Within HSE06, monoclinic Mg$_{2}$CdZnSe$_{3}$S [No. 8] (remark: doubtful: it includes the strain energy of another functional's geometry) is found to have an energy of mixing from Mg2CdZnSe4 and Mg2CdZnS4 in the I-42m structure of 3.655 meV/atom. Within PBEsol+D3, monoclinic Mg$_{2}$CdZnSe$_{2}$S$_{2}$ [No. 5] (remark: doubtful: it includes the strain energy of another functional's geometry) is found to have an energy of mixing from Mg2CdZnSe4 and Mg2CdZnS4 in the I-42m structure of 3.105 meV/atom.